At the r2SCAN level, monoclinic Ge₁₁SiC₄ (Pm, #6) shows a lattice parameter a of 8.473 Å, a length of lattice vector b of 3.574 Å and a lattice constant c of 8.750 Å. At the HSE06 level, I(Br) (site 1 of 2) in rhombohedral KSr₂InBr₆ (R3, #146) (1/18 substitution) shows a lattice parameter a of 8.167 Å, a lattice constant c of 20.89 Å, a mean dopant-site bond length (CN = 4) of 3.376 Å and a relative change in mean atomic volume of 1.191 %. At the r2SCAN level, B substituting for Sn in chalcopyrite ZnSnP2 (I-42d) (1 in 10) shows a lattice parameter a of 5.580 Å, a lattice constant c of 11.16 Å, a mean dopant-site bond length (CN = 4) of 2.055 Å and a relative change in mean atomic volume of -3.876 %. According to r2SCAN, rhombohedral Hf₂Ti₃Rh (R3̄m, #166) has a lattice parameter a of 5.545 Å and a lattice constant c of 12.14 Å. At the HSE06 level, Pt substituting for Zn in ilmenite-type ZnSnO3 (R-3) (1 in 8) shows a lattice parameter a of 5.283 Å, a lattice constant c of 14.42 Å, a mean dopant-site bond length (CN = 6) of 2.275 Å and a relative change in mean atomic volume of 3.245 %. At the PBEsol level, CoPt3Cu3 (R3m) shows a lattice parameter a of 2.664 Å, a lattice constant c of 44.77 Å, a volumetric mass density of 15.11 g/cm3, a mean nearest-neighbour distance of 2.554 Å and a closest atom–atom distance of 2.484 Å. According to r2SCAN, P(As) (site 4 of 4) in monoclinic In₃GaAs₄ (Pm, #6) (1/16 substitution) has a lattice parameter a of 6.949 Å, a length of lattice vector b of 4.217 Å, a lattice constant c of 7.320 Å, a mean dopant-site bond length (CN = 4) of 2.530 Å and a relative change in mean atomic volume of -0.651 %. According to r2SCAN, In3GaP4 (R3m) has a lattice parameter a of 4.096 Å and a lattice constant c of 80.52 Å. According to r2SCAN, As(P) (site 1 of 2) in monoclinic La₄SbP₂Se (P2/m, #10) (1/8 substitution) has a lattice parameter a of 7.573 Å, a length of lattice vector b of 4.379 Å, a lattice constant c of 7.654 Å, a mean dopant-site bond length (CN = 6) of 3.080 Å and a relative change in mean atomic volume of 0.399 %. According to PBEsol, a (112̄0)-oriented film of CaNbB₄ (ca. 8 Å thick) has a lattice parameter a of 5.362 Å, a length of lattice vector b of 7.412 Å, a mean nearest-neighbour distance of 1.993 Å and a thickness between the outermost atoms of 7.162 Å. According to r2SCAN, trigonal Sc₂Ru₃Sn (P3̄m1, #164) has a lattice parameter a of 4.550 Å and a lattice constant c of 5.431 Å. At the r2SCAN+D3(BJ) level, In(Sn) (site 2 of 3) in trigonal Sn₃PtS₅Se₃ (P3m1, #156) (1/9 substitution) shows a lattice parameter a of 3.710 Å, a lattice constant c of 22.70 Å, a mean dopant-site bond length (CN = 6) of 2.622 Å and a relative change in mean atomic volume of -2.713 %. According to r2SCAN+D3(BJ), Y(Mo) in 2H-molybdenum diselenide (1/8 substitution) has a lattice parameter a of 3.384 Å, a lattice constant c of 12.94 Å, a mean dopant-site bond length (CN = 6) of 2.710 Å and a relative change in mean atomic volume of 4.493 %. At the r2SCAN level, Ge substituting for As (4-fold site) in La2MnIr4As3 (P-4m2) (1 in 9) (remark: not the ground state) shows a lattice parameter a of 4.201 Å, a lattice constant c of 10.51 Å, a mean dopant-site bond length (CN = 4) of 2.557 Å and a relative change in mean atomic volume of 0.103 %. At the r2SCAN level, cubic TiFe₄In (F4̄3m, #216) (remark: doubtful) shows a lattice parameter a of 6.912 Å. At the rVV10 level, Ti(V) (site 1 of 2) in triclinic VSb₂Se₄ (P1̄, #2) (1/4 substitution) shows a lattice parameter a of 3.983 Å, a length of lattice vector b of 6.935 Å, a lattice constant c of 14.35 Å, a mean dopant-site bond length (CN = 6) of 2.683 Å and a relative change in mean atomic volume of 0.452 %. At the PBEsol level, Sn substituting for W in MnWN2 (P63/mmc) (1 in 8) shows a lattice parameter a of 2.840 Å, a lattice constant c of 10.63 Å, a mean dopant-site bond length (CN = 6) of 2.273 Å and a relative change in mean atomic volume of 1.191 %. At the PBEsol level, Ti(Lu) in hexagonal LuFe₂ (P6₃/mmc, #194) (8.33% Ti substitution) (remark: doubtful) shows a lattice parameter a of 4.930 Å, a lattice constant c of 8.059 Å, a mean dopant-site bond length (CN = 16) of 2.883 Å and a relative change in mean atomic volume of -1.185 %. At the r2SCAN level, As(N) in trigonal Y₂CN₂O₂ (P3̄m1, #164) (1/18 substitution) shows a lattice parameter a of 3.728 Å, a lattice constant c of 8.263 Å, an avg. dopant–NN distance of 1.700 Å and a relative change in mean atomic volume of 2.124 %. At the r2SCAN level, a two-dimensional crystal of HfZrS₂Te₂ shows a lattice parameter a of 3.821 Å, a length of lattice vector b of 6.599 Å, a mean nearest-neighbour distance of 2.658 Å, a thickness between the outermost atoms of 3.744 Å and a mean Zr–neighbor distance (4 nearest neighbors) of 2.586 Å. At the r2SCAN level, orthorhombic RuRhPtAl₃ (Amm2, #38) shows a lattice parameter a of 3.089 Å, a length of lattice vector b of 4.175 Å, a lattice constant c of 12.55 Å, a volumetric mass density of 9.847 g/cm3, a mean nearest-neighbour distance of 2.577 Å and a closest atom–atom distance of 2.561 Å. At the r2SCAN+rVV10 level, Sc(Ga) in hexagonal gallium telluride (P6₃/mmc, #194) (1/16 substitution) shows a lattice parameter a of 4.089 Å, a lattice constant c of 17.06 Å, a mean dopant-site bond length (CN = 4) of 2.740 Å and a relative change in mean atomic volume of 1.463 %. At the r2SCAN level, Ru(Ir) in monoclinic Ca₂IrNiO₆ (C2/m, #12) (1/4 substitution) shows a lattice parameter a of 9.355 Å, a length of lattice vector b of 5.408 Å, a lattice constant c of 5.463 Å, a mean dopant-site bond length (CN = 6) of 1.940 Å and a relative change in mean atomic volume of -0.349 %. According to r2SCAN, S(Se) (site 8 of 8) in triclinic Pb₅Zn₅Se₈Te₂ (P1, #1) (1/16 substitution) has a lattice parameter a of 4.115 Å, a length of lattice vector b of 10.21 Å, a lattice constant c of 15.38 Å, a mean dopant-site bond length (CN = 2) of 2.311 Å and a relative change in mean atomic volume of -0.497 %.